Simulation summary

Calculations on a Sn_Ge center in GeSiW (space group Cmmm) (with 25% tin) with DFT (PBE) yield an electronic density of states near the Fermi level (within about 0.4 eV) of 0.190 states/eV per atom. With DFT (PBEsol), we obtain for a neutral v_Si center (site 1 of 10) in Si5Sn2 (space group R3m) (cell size N_atoms = 42) an electronic density of states near the Fermi level (within about 0.4 eV) of 0.178 states/eV per atom. Calculations on CGe2Si3 (space group P3m1) with RPBE yield an electronic density of states near the Fermi level (within about 0.4 eV) of 0.130 states/eV per atom. Calculations on a neutral N_C center in CN3NbTi3 (space group R3m) (cell size N_atoms = 32) with DFT (PBE) yield an electronic density of states near the Fermi level (within about 0.4 eV) of 0.397 states/eV per atom. Calculations on ThNi2P2 (space group P4/nmm) with r2SCAN meta-GGA yield an electronic density of states near the Fermi level (within about 0.4 eV) of 0.394 states/eV per atom. Calculations on CdGeV6 (space group Pm-3) with DFT (PBEsol) (remark: doubtful) yield an electronic density of states near the Fermi level (within about 0.4 eV) of 1.410 states/eV per atom. With DFT (PBE), we obtain for Te substituting for P in Y2PCl3 (space group P4/mmm) (1 in 4) an electronic density of states near the Fermi level (within about 0.4 eV) of 0.116 states/eV per atom. Calculations on a neutral C interstitial in Au (space group Fm-3m) (27-atom cell) with AM05 (remark: doubtful: the k-mesh, or the interpolation on it, may be too coarse) yield an electronic density of states near the Fermi level (within about 0.4 eV) of 0.333 states/eV per atom. With DFT (PBEsol), we obtain for a W_Nb center (site 2 of 2) in Ba2KNb3O9 (space group P-3m1) (with 11.1% tungsten) an electronic density of states near the Fermi level (within about 0.4 eV) of 0.213 states/eV per atom. Calculations on a neutral H_i center in Cu3Sn (space group P6_3/mmc) (cell size N_atoms = 24) with DFT (PBEsol) yield an electronic density of states near the Fermi level (within about 0.4 eV) of 0.261 states/eV per atom. Calculations on a P_S center in MoS2Se2Ta (space group P-6m2) (1/8 substitution) with DFT (PBE) yield an electronic density of states near the Fermi level (within about 0.4 eV) of 0.439 states/eV per atom. With GFN1-xTB (tight binding), we obtain for an As_Se center (site 4 of 4) in Mo2NbSe8W (space group P-6m2) (1/24 substitution) (remark: doubtful: it relaxed to a cell whose proportions differ from the given one's by over 8%) an electronic density of states near the Fermi level (within about 0.4 eV) of 0.498 states/eV per atom. With r2SCAN+rVV10, we obtain for S2Se2SnZr (space group Pm) (remark: doubtful) an electronic density of states near the Fermi level (within about 0.4 eV) of 0.123 states/eV per atom. Calculations on Ca3In2Pd4Sr (space group P1) with DFT-LDA yield an electronic density of states near the Fermi level (within about 0.4 eV) of 0.430 states/eV per atom and a ΔH_mix relative to Sr2Pd2In (C2/c) and Ca2Pd2In (C2/c) of 6.728 meV atom⁻¹. Calculations on a Mg_Ti center in CPbTi2 MAX phase (1/16 substitution) with DFT (PBEsol) yield an electronic density of states near the Fermi level (within about 0.4 eV) of 0.472 states/eV per atom. Calculations on HfCoNiSi2 (space group I-4m2) with DFT (PBE) yield an electronic density of states near the Fermi level (within about 0.4 eV) of 0.570 states/eV per atom, a DOS spin polarization near EF of 2.43 % and a maximum site-projected spin moment of 0.525 μ_B. With vdW-DF-C09, we obtain for a neutral In vacancy (site 2 of 2) in In2GaSb3 (space group P3m1) (24-atom cell) an electronic density of states near the Fermi level (within about 0.4 eV) of 0.344 states/eV per atom. Calculations on As substituting for Si (site 1 of 4) in W3MoSi8 (space group P2/m) (6.25% As) with DFT (PBEsol) yield an electronic density of states near the Fermi level (within about 0.4 eV) of 0.180 states/eV per atom. Calculations on CoMnP (space group Pnma) with DFT (PBE) yield an electronic density of states near the Fermi level (within about 0.4 eV) of 0.493 states/eV per atom, a DOS spin polarization near EF of -20.83 % and a maximum site-projected spin moment of 2.738 μ_B. Calculations on L12 PtNi3 (space group Pm-3m) with vdW-DF-cx yield an electronic density of states near the Fermi level (within about 0.4 eV) of 1.553 states/eV per atom, a DOS spin polarization near EF of -53.62 % and a maximum site-projected spin moment of 0.686 μ_B. With r2SCAN+rVV10, we obtain for S-Al2CuMg an electronic density of states near the Fermi level (within about 0.4 eV) of 0.254 states/eV per atom. With r2SCAN meta-GGA, we obtain for a Sb_Sn center (site 2 of 2) in Ge4Sn (space group Cm) (1/6 substitution) an electronic density of states near the Fermi level (within about 0.4 eV) of 0.130 states/eV per atom. Calculations on a neutral Nb_Mo center (site 3 of 3) in Mo3NbS8 (space group Pmm2) (cell size N_atoms = 24) with DFT (PBE) (remark: doubtful) yield an electronic density of states near the Fermi level (within about 0.4 eV) of 0.361 states/eV per atom. Calculations on a Ti_Zr center in COWZr (space group R3m) (1/7 substitution) with DFT (PBEsol) yield an electronic density of states near the Fermi level (within about 0.4 eV) of 0.326 states/eV per atom. Calculations on a Te_As center (5-fold site) in As2MoP2W (space group Cm) (with 25% tellurium) with r2SCAN meta-GGA yield an electronic density of states near the Fermi level (within about 0.4 eV) of 0.288 states/eV per atom. With DFT (PBEsol), we obtain for a neutral v_O center (3-fold site) in CdCu2O4Sn (space group P312) (cell size N_atoms = 24) (remark: doubtful: the average over energy may be far from the value at the Fermi level itself, and can even change the other way) an electronic density of states near the Fermi level (within about 0.4 eV) of 0.166 states/eV per atom. Calculations on a neutral Si vacancy (next to 2 Co, 2 Ni and 6 Si) in CoNi3Si8 (space group Pmmm) (24-atom cell) with DFT (PBE) yield an electronic density of states near the Fermi level (within about 0.4 eV) of 0.267 states/eV per atom. Calculations on AlAsGaN (space group P3m1) with TPSS yield an electronic density of states near the Fermi level (within about 0.4 eV) of 0.082 states/eV per atom. With DFT (PBEsol), we obtain for half-Heusler MgCuBi (space group F-43m) an electronic density of states near the Fermi level (within about 0.4 eV) of 0.180 states/eV per atom. With r2SCAN meta-GGA, we obtain for a N_C center (site 3 of 5) in C5Si4Ta (space group R3m) (1/20 substitution) (remark: doubtful: the average over energy may be far from the value at the Fermi level itself, and can even change the other way) an electronic density of states near the Fermi level (within about 0.4 eV) of 0.205 states/eV per atom. With vdW-DF-C09, we obtain for MgMn4O8 (space group R-3m) an electronic density of states near the Fermi level (within about 0.4 eV) of 0.380 states/eV per atom, a DOS spin polarization near EF of -94.16 % and a maximum site-projected spin moment of 2.404 μ_B. Calculations on a neutral H interstitial in ZrReSi (space group P31m) (27-atom cell) with DFT (PBEsol) yield an electronic density of states near the Fermi level (within about 0.4 eV) of 0.198 states/eV per atom.